Relaxed structures from a DFT study of an O vacancy near the interface of Hf0.5Zr0.5O2/SiO2 on Si(001)

They can include metastable forms and reference structures, such as a clean host or a free molecule. Learned potentials proposed many of the starting structures, and made any amorphous part.

A periodic cell (H8Hf34O259Si244Zr32, charge +1, net moment 1 μB), relaxed in HSE06:
577
Lattice="10.8885 10.8885 0 -10.8885 10.8885 0 1.0861 -0.355 38.0228" pbc="T T T"
O -8.053 13.592 0.14
O -2.561 8.092 0.218
O 2.827 13.581 0.151
O -2.608 18.994 0.213
Si 3.932 9.234 0.343
Si -6.903 14.74 0.306
Si 4 14.709 0.3
Si -1.455 20.137 0.279
Si 1.583 1.701 0.426
Si -1.479 9.303 0.386
Si -6.802 9.374 0.445
Si 1.567 12.581 0.41
Si 1.985 17.926 0.39
Si -3.682 6.952 0.545
Si 1.751 7.01 0.499
Si -3.715 17.84 0.497
Si -1.732 3.558 0.635
Si -3.427 12.697 0.604
Si 7.482 12.671 0.586
Si -1.741 14.451 0.631
Si -8.08 10.925 1.641
Si 2.777 10.872 1.589
Si 0.216 19.018 1.557
Si 2.935 5.44 1.723
Si 5.544 8.149 1.694
Si 0.155 8.194 1.714
Si 8.437 10.88 1.722
Si 5.639 13.64 1.669
Si -5.263 13.678 1.683
Si 2.998 16.325 1.728
Si -2.595 5.36 1.844
Si -5.275 8.175 1.764
Si -2.483 10.929 1.784
Si 0.076 13.627 1.85
Si -2.605 16.265 1.813
Si 0.074 2.725 1.86
Si -9.39 9.518 3.009
Si 6.956 9.537 3.012
Si 4.229 12.214 2.955
Si -6.652 12.261 2.999
Si -1.131 17.669 3.006
Si 1.509 4.125 3.088
Si -6.575 6.779 3.136
Si -1.166 6.775 3.081
Si 4.282 6.774 3.116
Si -3.905 9.554 3.092
Si 1.495 9.561 3.075
Si 1.526 15.025 3.071
Si -1.144 1.264 3.198
Si -4.002 4.08 3.175
Si -1.132 12.189 3.221
Si -3.996 14.996 3.174
Si -2.57 2.686 4.447
Si 2.89 2.725 4.398
Si -8.005 8.174 4.393
Si -2.539 8.156 4.427
Si 2.88 8.173 4.403
Si -5.302 10.911 4.412
Si 5.588 10.887 4.379
Si 2.895 13.595 4.366
Si 0.183 16.36 4.446
Si -2.539 19.039 4.354
Si 0.181 5.463 4.475
Si 5.599 5.463 4.54
Si -10.667 10.818 4.504
Si 0.217 10.858 4.548
Si -2.574 13.599 4.456
Si -5.278 5.449 4.55
Si 1.567 1.354 5.8
Si -1.195 4.069 5.794
Si 4.218 4.072 5.812
Si -3.881 6.818 5.838
Si 1.538 6.83 5.798
Si 7.018 6.827 5.807
Si -6.644 9.53 5.778
Si -1.187 9.493 5.824
Si 4.253 9.526 5.773
Si 9.689 9.479 5.787
Si -3.937 12.246 5.795
Si 6.944 12.227 5.777
Si 1.578 12.27 5.819
Si 4.215 14.943 5.799
Si -1.187 14.977 5.789
Si 1.537 17.717 5.784
Si 0.18 2.712 7.147
Si 5.633 8.182 7.149
Si -2.56 10.883 7.134
Si 8.329 10.87 7.115
Si 5.605 13.599 7.139
Si 2.879 16.343 7.136
Si -2.53 5.434 7.182
Si 2.882 5.461 7.15
Si 0.177 8.147 7.18
Si -5.27 8.183 7.16
Si -7.974 10.895 7.174
Si 2.923 10.896 7.171
Si -5.283 13.612 7.15
Si 0.183 13.623 7.154
Si -2.531 16.335 7.172
Si 0.168 19.034 7.161
Si 1.53 4.104 8.5
Si -6.633 6.794 8.499
Si -1.176 6.796 8.548
Si 4.267 6.801 8.501
Si -3.895 9.54 8.515
Si 1.543 9.521 8.509
Si 6.999 9.537 8.511
Si -1.201 12.248 8.488
Si 9.681 12.234 8.481
Si -6.606 12.258 8.532
Si 4.286 12.257 8.533
Si -3.919 14.965 8.505
Si 1.531 15.004 8.507
Si 6.964 14.954 8.504
Si -1.176 17.689 8.544
Si 1.531 20.404 8.501
Si 2.925 2.777 9.846
Si 0.141 10.864 9.836
Si 11.025 10.858 9.835
Si 2.926 13.667 9.845
Si 0.184 5.435 9.895
Si 5.622 5.441 9.87
Si -7.973 8.171 9.863
Si -2.55 8.172 9.887
Si 2.927 8.176 9.867
Si 8.34 8.171 9.888
Si -5.225 10.908 9.882
Si 5.669 10.906 9.879
Si -2.569 13.594 9.865
Si 8.319 13.585 9.861
Si 0.181 16.331 9.899
Si 5.617 16.324 9.866
Si 1.533 1.369 11.075
Si 1.535 12.262 11.079
Si -1.23 4.076 11.2
Si -3.93 6.809 11.221
Si 1.561 6.817 11.225
Si 6.962 6.81 11.228
Si -6.564 9.523 11.201
Si 4.331 9.528 11.206
Si -1.23 14.97 11.206
Si 1.556 17.707 11.231
Si 4.29 4.1 11.278
Si -1.209 9.535 11.27
Si 9.678 9.533 11.275
Si -3.888 12.244 11.296
Si 7.002 12.24 11.296
Si 4.288 14.988 11.279
Si 0.15 2.648 12.435
Si -7.948 10.966 12.404
Si 2.944 10.97 12.407
Si 0.15 13.539 12.439
Si -2.575 5.461 12.573
Si 2.944 5.516 12.611
Si -5.232 8.174 12.637
Si 0.198 8.174 12.582
Si 5.66 8.178 12.641
Si -2.576 16.349 12.584
Si 2.941 16.403 12.614
Si 0.194 19.062 12.59
Si -2.58 10.848 12.704
Si 8.308 10.847 12.707
Si -5.235 13.618 12.666
Si 5.653 13.616 12.663
Si 1.51 4.039 13.705
Si 1.508 14.929 13.711
Si -9.244 9.604 13.753
Si 1.645 9.604 13.751
Si -1.181 6.816 13.926
Si -6.634 12.197 13.926
Si -1.124 12.209 13.936
Si 4.256 12.2 13.931
Si 9.766 12.209 13.934
Si -1.182 17.704 13.937
Si -3.9 15.01 14.037
Si 6.991 15.012 14.024
Si 4.232 6.921 14.056
Si 4.232 17.805 14.058
Si -3.906 9.475 14.152
Si 6.984 9.477 14.159
Si 2.605 2.521 15.065
Si 0.026 5.181 15.058
Si 2.604 13.41 15.07
Si 0.023 16.067 15.067
Si 0.547 0.191 15.172
Si -2.182 2.974 15.184
Si -7.626 8.776 15.219
Si 3.262 8.778 15.221
Si -5.811 10.401 15.229
Si 5.078 10.403 15.233
Si 0.545 11.078 15.171
Si -2.183 13.856 15.196
Si -5.047 5.767 15.321
Si 5.837 5.772 15.324
Si -2.663 7.845 15.468
Si 8.225 7.847 15.477
O 1.544 1.405 15.609
O 1.544 12.291 15.608
O -1.067 4.089 15.665
O -1.069 14.974 15.673
O -3.841 6.766 15.774
O 7.046 6.767 15.779
H 0.813 5.808 16.142
H 0.81 16.692 16.152
O 3.045 3.335 16.402
O 3.04 14.222 16.409
O -2.727 13.093 16.536
O 8.151 13.105 16.52
O 0.312 10.262 16.577
H -5.532 10.831 16.63
H 5.354 10.831 16.634
O 0.313 21.15 16.577
O 5.108 5.417 16.738
O 2.488 8.666 16.695
O 5.124 16.284 16.735
O 2.487 19.549 16.692
O -1.987 8.104 16.954
O -1.99 18.995 16.964
Si 1.286 9.378 17.542
Si 1.288 20.263 17.54
Si 2.584 3.397 17.948
O -4.413 14.464 17.923
O -0.852 5.939 17.996
Si -3.031 13.631 18.027
Si 7.863 13.624 18.02
Si 2.581 14.287 17.956
O 6.469 14.441 17.955
O -0.856 16.83 18.006
O 1.067 4.003 18.074
Si 5.305 4.664 18.141
O 1.064 14.894 18.083
Si 5.309 15.544 18.146
Si -1.101 7.527 18.195
O 0.334 8.266 18.228
Si -1.102 18.419 18.203
O 0.335 19.156 18.23
O -1.664 3.501 18.498
O -1.667 14.392 18.508
O 3.819 4.214 18.637
Si -0.386 4.519 18.635
O -8.234 12.804 18.564
O 2.653 12.806 18.574
O 3.818 15.107 18.641
Si -0.389 15.409 18.644
O -8.914 10.27 18.702
O 1.968 10.274 18.707
O -3.429 12.433 19.009
O 7.497 12.399 18.98
O -4.962 5.591 19.319
O 5.921 5.59 19.322
Si -8.823 11.663 19.521
Si 2.06 11.665 19.529
O -1.865 7.765 19.638
O -1.86 18.664 19.648
O 0.563 1.269 19.907
O 0.558 12.163 19.912
O -4.236 10.121 20.012
O 6.666 10.107 19.997
O -0.163 4.758 20.212
O -0.165 15.651 20.22
Si -3.362 11.474 20.29
Si 7.542 11.459 20.274
O -1.772 11.166 20.48
O 9.129 11.151 20.494
Si -4.506 5.229 20.829
Si -4.511 16.115 20.832
O -7.948 11.513 20.868
O 2.931 11.512 20.878
Si -0.491 1.042 21.081
O -3.055 4.596 21.115
Si -0.503 11.936 21.079
O -3.061 15.482 21.116
Si -1.667 8.019 21.23
Si -1.675 18.91 21.243
Hf -4.876 8.828 21.331
Hf 6.01 8.825 21.317
O -4.52 6.7 21.531
O 6.362 6.697 21.534
O -5.592 15.076 21.484
O 5.299 15.081 21.482
O -0.49 8.975 21.595
O -0.502 19.861 21.633
O 3.277 5.794 21.723
O -3.811 12.135 21.686
O 7.076 12.137 21.655
O 3.279 16.685 21.729
Zr -1.15 4.495 21.827
Zr -1.158 15.388 21.832
O -0.84 2.431 21.914
O -6.722 8.274 21.948
O -0.851 13.324 21.917
O 4.167 8.269 21.965
O -3.01 8.594 22.046
O -1.531 6.621 22.1
O 7.865 8.596 22.05
O -1.548 17.507 22.102
O 2.866 3.185 22.206
Si 3.908 4.4 22.243
O 1.573 7.718 22.201
O 2.868 14.078 22.21
Si 3.913 15.29 22.244
O 1.577 18.612 22.209
O 0.173 0.308 22.369
Si 3.036 7.214 22.433
O 0.148 11.196 22.369
Si 3.043 18.11 22.432
O -5.428 10.275 22.637
O 5.446 10.283 22.607
Hf -7.745 11.965 22.773
Hf 3.144 11.966 22.784
Zr 0.708 9.262 23.145
O 0.412 4.816 23.181
O 0.406 15.71 23.183
Zr 0.715 20.149 23.164
O -8.273 10.011 23.316
O 2.601 10.005 23.306
Zr -3.286 6.664 23.357
Zr -3.297 17.546 23.364
Hf 6.597 11.776 23.545
Hf -4.288 11.769 23.577
O -6.001 12.822 23.61
O 4.899 12.843 23.59
O 1.612 1.851 23.761
O 1.601 12.744 23.753
O 3.861 4.618 23.901
O -4.402 5.047 23.874
O 3.867 15.508 23.903
O -4.414 15.928 23.884
Hf -0.431 1.579 23.973
O -2.014 4.905 23.972
Hf -0.44 12.478 23.968
O -2.465 12.903 24.048
O 8.43 12.895 24.032
O -2.024 15.795 23.98
O 3.354 7.227 24.104
O -4.989 7.637 24.104
O 5.889 7.628 24.114
O 3.365 18.123 24.104
Hf 1.862 3.856 24.216
Zr -6.43 9.231 24.181
Zr 4.459 9.224 24.156
Hf 1.86 14.75 24.21
O 0.598 7.869 24.713
O 0.601 18.755 24.729
Zr -0.439 6.06 24.758
O -2.145 7.477 24.824
O -0.244 10.675 24.787
O 10.66 10.669 24.793
Zr -0.444 16.946 24.771
O -2.15 18.365 24.823
O 6.255 10.194 24.924
O -4.634 10.189 24.967
Hf 5.06 16.844 25.04
Hf 5.048 5.948 25.051
O 3.725 11.248 25.11
Zr -3.366 14.537 25.079
Zr 7.536 14.535 25.063
O -7.158 11.225 25.161
O 0.134 3.089 25.304
O 0.13 13.99 25.301
O 1.401 5.514 25.49
O 1.402 16.398 25.495
O -4.306 12.611 25.568
O 6.59 12.607 25.55
Zr 4.554 13.127 25.741
Zr -6.341 13.098 25.761
O 2.721 3.043 25.95
O 2.721 13.931 25.94
O -5.295 14.938 26.008
O 5.615 14.942 25.987
Hf 2.156 7.352 26.063
O -7.159 8.786 26.096
O 3.707 8.803 26.072
Hf 2.17 18.229 26.074
O -4.16 6.305 26.379
O 6.718 6.297 26.382
O -1.071 6.034 26.649
O 3.764 6.078 26.585
O -2.243 9.786 26.582
O 8.653 9.787 26.573
O 3.785 16.953 26.577
O -1.087 16.915 26.652
Hf -2.558 7.61 26.826
Hf 8.327 7.608 26.822
Hf -0.339 10.489 26.823
Hf 10.567 10.464 26.839
Zr -4.048 10.652 26.835
Zr 6.865 10.682 26.779
O 1.497 0.798 26.935
O 1.279 9.158 26.93
Zr 3.046 10.517 26.94
O 1.479 11.706 26.915
O 1.302 20.033 26.947
O -2.872 3.775 26.963
Zr -7.835 10.482 26.993
O -2.885 14.665 26.981
O -0.916 1.491 27.124
O -0.929 12.398 27.117
Hf 0.96 2.737 27.202
Hf 0.951 13.647 27.199
O -6.149 11.816 27.416
O 4.721 11.833 27.38
O 6.549 8.838 27.583
O -4.297 8.808 27.664
Zr -4.362 4.951 27.937
Zr -4.373 15.842 27.952
O 1.878 6.893 28.118
O -0.899 7.944 28.109
O 1.92 17.786 28.116
O -0.903 18.834 28.095
O -0.468 3.947 28.245
O -3.584 12.062 28.233
O 7.295 12.072 28.211
O -0.477 14.844 28.265
O 2.274 3.785 28.398
O 2.269 14.687 28.388
Hf -1.983 2.531 28.451
Hf -1.986 13.43 28.458
O 4.936 14.597 28.512
Zr 3.364 5.504 28.562
O -2.824 6.188 28.601
O -5.963 14.596 28.558
Zr 3.39 16.394 28.567
O -2.852 17.095 28.602
Hf -0.897 5.884 28.782
Hf -0.917 16.785 28.809
O -5.635 6.429 28.93
O 5.213 6.44 28.913
O 2.772 9.746 28.932
O -0.253 10.367 28.931
O 10.642 10.353 28.932
Zr 0.838 8.571 29.029
O -8.098 9.715 28.985
Zr 0.839 19.421 29.061
Zr 5.634 12.82 29.242
Zr -5.248 12.811 29.259
O 0.944 1.885 29.441
Hf 5.82 8.367 29.405
O 0.922 12.785 29.433
Hf -4.997 8.321 29.514
O -3.571 14.373 29.483
O 7.319 14.373 29.472
O -5.418 10.444 29.692
O 5.437 10.503 29.661
O 3.762 12.434 29.941
O -7.101 12.39 29.976
O 0.173 6.983 30.223
O 0.187 17.838 30.195
Hf 2.394 2.954 30.273
O 9.274 12.771 30.335
Hf 2.367 13.879 30.273
O 7.407 8.247 30.432
O -1.621 12.768 30.35
O 2.918 16.006 30.45
O 2.877 5.131 30.463
O -3.381 8.183 30.529
Hf 3.642 10.425 30.538
Hf -7.198 10.355 30.593
Zr 0.005 11.415 30.658
Zr 10.908 11.385 30.66
O -1.285 4.633 30.805
O -1.338 15.565 30.829
O 4.455 8.517 30.906
O -6.377 8.477 31.002
O 0.906 9.375 30.976
O 0.88 20.257 30.979
O -5.004 13.391 31.336
O 5.858 13.444 31.32
Zr 7.938 14.149 31.476
Zr -2.948 14.157 31.49
O 2.003 0.854 31.671
O 1.985 11.792 31.653
O 1.064 14.598 31.723
O 1.116 3.626 31.76
Si -0.253 4.44 32.018
Si 7.73 8.431 31.998
Si -0.3 15.406 32.043
O 3.564 3.408 32.144
Hf 0.343 7.792 32.117
Si -3.084 8.461 32.087
O 3.511 14.291 32.144
O -3.735 4.973 32.191
O -3.827 15.843 32.163
Hf 0.277 18.768 32.233
O 2.472 7.237 32.274
O 2.422 18.12 32.345
O -1.715 18.743 32.285
O -1.588 8.016 32.446
O -3.372 10.014 32.391
O 7.471 9.969 32.392
O -0.948 11.044 32.423
O 9.885 11.011 32.361
Zr 2.583 5.191 32.542
Zr 2.51 16.087 32.545
O 0.4 5.779 32.618
Si -6.014 13.494 32.609
Si 4.847 13.527 32.596
O 3.256 9.885 32.667
O -3.043 12.639 32.738
O 7.816 12.611 32.699
O 0.356 16.718 32.702
O 6.5 7.612 32.801
O -7.621 9.852 32.76
O -4.256 7.631 32.916
Hf 4.174 8.019 32.898
Si -2.437 11.185 33.035
Si 8.415 11.152 33.005
Si 2.787 11.396 33.033
O -6.598 12.026 32.987
O 4.292 12.041 32.965
O 4.741 5.987 33.089
Hf -6.806 7.961 33.057
Si -8.103 11.369 33.061
O 4.82 16.895 33.056
O -1.069 3.586 33.161
Si -4.429 5.984 33.21
Si 6.396 5.963 33.193
O -1.096 14.499 33.161
O -5.438 14.223 33.95
O 5.435 14.234 33.94
O 0.3 19.621 34.021
O 0.767 8.08 34.285
O 1.964 0.77 34.385
O 1.952 11.65 34.36
O 2.308 5.616 34.481
O 2.475 16.135 34.496
O -3.633 5.842 34.63
O 8.257 10.967 34.623
O -3.671 16.765 34.587
O -2.618 10.98 34.65
Si -0.863 3.413 34.816
O 3.41 7.998 34.773
Si -0.882 14.33 34.82
O 3.438 18.541 34.913
Si 2.094 7.115 34.992
O 0.639 13.755 35.148
O 0.663 2.875 35.158
O -2.077 13.406 35.35
O 8.822 13.385 35.331
O -1.61 18.356 35.339
O 3.483 2.573 35.402
O -1.197 4.885 35.39
O -1.521 7.395 35.436
O 3.49 13.409 35.403
O -1.232 15.803 35.368
Si 1.98 1.927 35.529
Si 1.968 12.815 35.511
Si -5.773 13.702 35.477
Si 5.111 13.688 35.46
Si 2.467 17.379 35.534
Si -0.123 19.04 35.457
Si -2.362 6.002 35.62
Si 7.819 12.139 35.644
O -4.677 12.489 35.62
O 6.213 12.478 35.585
Si -2.377 16.953 35.568
Si -3.067 12.154 35.667
Si -0.073 8.01 35.767
O 0.957 17.893 35.804
O 1.167 7.081 36.35
O -5.485 14.709 36.724
O 5.417 14.674 36.72
O -0.087 20.104 36.708
O -0.124 9.275 36.779
O 1.891 1.228 36.981
O 1.868 12.117 36.967
O 2.874 16.798 36.992
O -2.986 5.956 37.106
H 5.633 9.439 37.133
O 8.145 11.691 37.146
O -3.013 16.868 37.053
O -2.739 11.696 37.167
H -0.174 3.63 37.325
H -5.072 9.59 37.255
H -0.194 14.499 37.309
O 3.915 7.742 37.893
O -6.803 7.891 37.998
